Simulation summary

Compound & Case & Theory & Remark & Result \\
\hline
clean NiSi(010) slab (Miller indices referred to the Pnma cell with b shortest) & F atom (in F5W; bonded to W, and to Si of the surface) of reacted WF6 (split into F5W (on Si) and F (on Si)), adsorbed at a surface density of 0.89 × 10¹⁴ per cm² & r²SCAN ΔSCF on r²SCAN+rVV10 geometries & not checked against measurements; the thin slab distorts; the surface is metastable, as it has a lower form; other products may be lower & F 1s XPS chemical shift referenced to F bonded to W in the free WF6 molecule after addition of the adsorbate-free surface's work function -2.59 eV; initial-state contribution to the F 1s core-level shift relative to F bonded to W in gas-phase WF6, with the work function of the adsorbate-free surface added -0.12 eV; screening term in ΔE_B(F 1s) relative to W-bound F in WF6(g), with the adsorbate-free work function φ added to the Fermi-referenced E_B -2.47 eV \\
bare amorphous InGaZnO4 & F atom (bonded to W, and to Ga of the surface) of intact adsorbed WF6, coverage 0.86 per nm² & HSE06 ΔSCF on r²SCAN+rVV10 geometries & not checked against measurements; one small patch, and a learned potential made the glass; partly dissociated, with a bond stretched by over 18%; a bond of the surface opens & F 1s BE shift (reference: F attached to W in WF6 vapor) -1.85 eV \\
4H-SiC & complex of substitutional F on the C site and the F interstitial (F_C–F_i), 4H polytype, charge +2, on the C site with 4 Si at 1.89 Å, atom: F with 2 Si at 1.76 to 1.80 Å and 1 F at 2.03 Å, part of the defect & PBEsol ΔSCF on r²SCAN geometries & such values missed their lab check, which had only other elements & F 1s core-level binding energy shift relative to substitutional F on the C site in charge state +1 0.53 eV \\
bare RuAl(110) & F atom (bonded to Al and Ru of the surface) of reacted ClF3 (split into Cl (on Al and Ru), F (on Al and Ru) and 2 × F (on Al)), coverage 1.00 per nm² & r²SCAN ΔSCF on r²SCAN+rVV10 geometries & not checked against measurements; other products may be lower & chemical shift ΔE_b of the F 1s photoelectron line against its mean position for the different Cl-bonded F atoms in ClF3 vapour, on adding the substrate's work function before adsorption -4.22 eV; initial-state part of the F 1s shift (relative to F bonded to Cl in gaseous ClF3, the mean over its unlike such atoms, after adding the adsorbate-free surface's work function) -1.45 eV; final-state (screening) part of the F 1s shift (relative to F bonded to Cl in gaseous ClF3, the mean over its unlike such atoms, after adding the adsorbate-free surface's work function) -2.77 eV \\
Ru(0001) with a quarter monolayer of atomic oxygen adsorbed at hcp hollows in a (2×2) arrangement & F atom (bonded to Ru of the surface; one of 3 alike) of reacted ClF3 (split into Cl (on Ru) and 3 × F (on Ru)), adsorbed at a surface density of 0.99 × 10¹⁴ per cm² & RPBE ΔSCF on r²SCAN+rVV10 geometries & not checked against measurements; other products may be lower & chemical shift ΔE_b of the F 1s photoelectron line against its mean position for the different Cl-bonded F atoms in ClF3 vapour, on adding the substrate's work function before adsorption -5.89 eV \\
hydroxylated monoclinic HfO2(-111), with 2.3 terminal OH and 2.3 bridging OH per nm² & F atom (bonded to Hf of the surface) of reacted ClF3 (split into ClF2 (on Hf) and F (on Hf)), coverage 0.76 per nm² & r²SCAN ΔSCF on r²SCAN+rVV10 geometries & not checked against measurements; other products may be lower & F 1s CLS w.r.t. site-averaged Cl-bound F in ClF3(g) -4.26 eV; initial-state part of the F 1s shift (relative to F bonded to Cl in gaseous ClF3, the mean over its unlike such atoms) -2.72 eV; final-state (screening) part of the F 1s shift (relative to F bonded to Cl in gaseous ClF3, the mean over its unlike such atoms) -1.54 eV \\
(2×1)-reconstructed Si0.5Ge0.5(100) with each dimer atom capped by a single H & F atom (in C4F6; bonded to C; F-C 1.37 Å; one of 3 alike) of reacted hexafluorobutadiene (inserted into a surface Ge-Si bond), adsorbed at a surface density of 0.82 × 10¹⁴ per cm² & r²SCAN ΔSCF on r²SCAN+rVV10 geometries & not checked against measurements; one random arrangement of the alloy; other products may be lower & F 1s XPS peak shift on the binding-energy scale (zero at F bonded to C in gas-phase C4F6, with its heavy neighbor 1.31 Å away) -3.39 eV; initial-state part of the F 1s shift (relative to F bonded to C in gaseous C4F6, 1.31 Å from its heavy neighbour) -1.49 eV; final-state (screening) part of the F 1s shift (relative to F bonded to C in gaseous C4F6, 1.31 Å from its heavy neighbour) -1.90 eV \\
pristine NiAl (110) facet & F atom (bonded to Si; one of 2 alike) of intact adsorbed SiF4, adsorbed at a surface density of 1.08 × 10¹⁴ per cm² & RPBE ΔSCF on r²SCAN+rVV10 geometries & not checked against measurements; partly dissociated, with a bond stretched by over 18% & F 1s XPS chemical shift referenced to F bonded to Si in the free SiF4 molecule after addition of the adsorbate-free surface's work function -4.06 eV \\
(110) face of silicon whose topmost atoms each carry a single hydrogen atom & F atom (bonded to Si of the surface; one of 2 alike) of reacted F2 (split into 2 × F (on Si)), adsorbed at a surface density of 0.80 × 10¹⁴ per cm² & r²SCAN ΔSCF on r²SCAN+rVV10 geometries & not checked against measurements; other products may be lower & chemical shift ΔE_b of the fluorine 1s binding energy relative to fluorine bonded to fluorine in F2 vapour -6.16 eV; F 1s core-level shift in the initial-state approximation (referenced to F bonded to F in gas-phase F2) -3.33 eV; final-state contribution to the F 1s core-level shift relative to F bonded to F in gas-phase F2 -2.83 eV \\
SiO2 (amorphous, dried, strained and exposed Si, free OH: 1.4/nm²) & F atom (in F3Si; bonded to Si; one of 3 alike) of reacted SiF4 (split into F3Si (on O) and F (on Si)), adsorbed at a surface density of 0.69 × 10¹⁴ per cm² & PBEsol ΔSCF on r²SCAN+rVV10 geometries & not checked against measurements; one small patch, and a learned potential made the glass; the surface is metastable, as it has a lower form; other products may be lower & F 1s BE shift (reference: F attached to Si in SiF4 vapor) -1.36 eV \\
bare Al(111) surface & F atom (bonded to Al of the surface) of reacted WF6 (split into F5W (on Al) and F (on Al)), adsorbed at a surface density of 0.91 × 10¹⁴ per cm² & RPBE ΔSCF on r²SCAN+rVV10 geometries & not checked against measurements; other products may be lower & F 1s XPS chemical shift referenced to F bonded to W in the free WF6 molecule after addition of the adsorbate-free surface's work function -5.56 eV \\
amorphous Al2O3 surface at a coverage of 7.2 F atoms per nm² & F atom (bonded to W, and to Al of the surface; one of 3 alike) of intact adsorbed WF6, adsorbed at a surface density of 0.90 × 10¹⁴ per cm² & r²SCAN ΔSCF on r²SCAN+rVV10 geometries & not checked against measurements; one small patch, and a learned potential made the glass; the surface is metastable, as it has a lower form; a bond of the surface opens & F 1s BE shift (reference: F attached to W in WF6 vapor) -0.73 eV; initial-state F 1s chemical shift referenced to W-bonded F in the free WF6 molecule 0.10 eV; F 1s final-state shift (screening part only) vs. W-bonded F in WF6(g) -0.83 eV \\
bixbyite In2O3 & complex of substitutional Ga on the In site and the F interstitial (Ga_In–F_i), charge -1, on the In site with 6 O at 2.18 Å, atom: F with 4 In at 2.19 to 2.56 Å and 6 O at 2.44 to 2.62 Å, part of the defect & PBEsol ΔSCF on r²SCAN geometries & such values missed their lab check, which had only other elements & F 1s core-level binding energy shift relative to substitutional F on the O site in charge state +1 -1.88 eV \\
bare Rh(111) surface & F atom (bonded to S; one of 2 alike) of intact adsorbed SF4, adsorbed at a surface density of 1.01 × 10¹⁴ per cm² & RPBE ΔSCF on r²SCAN+rVV10 geometries & not checked against measurements & F 1s core-electron binding energy (CEBE) shift vs. isolated SF4 (F attached to S, 1.56 Å from the adjacent heavy atom), with the work function of the surface without adsorbate added -5.13 eV \\
TiN(111) with a complete O monolayer at the would-be N positions and 1/3 ML of H bound to O & F atom (in F2N; bonded to N; accepting an H bond from O) of reacted NF3 (split into F2N (on Ti) and F (on Ti)), adsorbed at a surface density of 1.08 × 10¹⁴ per cm² & r²SCAN ΔSCF on r²SCAN+rVV10 geometries & not checked against measurements; an idealized termination; other products may be lower & F 1s XPS chemical shift referenced to F bonded to N in the free NF3 molecule after addition of the adsorbate-free surface's work function -4.85 eV; initial-state contribution to the F 1s core-level shift relative to F bonded to N in gas-phase NF3, with the work function of the adsorbate-free surface added -1.57 eV; screening term in ΔE_B(F 1s) relative to N-bound F in NF3(g), with the adsorbate-free work function φ added to the Fermi-referenced E_B -3.28 eV \\
Ir(111)-(2×2) with 0.25 ML of O in fcc sites & F atom (bonded to C; one of 2 alike) of intact adsorbed CF2, adsorbed at a surface density of 0.98 × 10¹⁴ per cm² & r²SCAN ΔSCF on r²SCAN+rVV10 geometries & not checked against measurements; at best metastable, as a reacted form is lower & F 1s XPS chemical shift referenced to F bonded to C in the free CF2 molecule after addition of the adsorbate-free surface's work function -2.98 eV; initial-state contribution to the F 1s core-level shift relative to F bonded to C in gas-phase CF2, with the work function of the adsorbate-free surface added 0.37 eV; screening term in ΔE_B(F 1s) relative to C-bound F in CF2(g), with the adsorbate-free work function φ added to the Fermi-referenced E_B -3.35 eV \\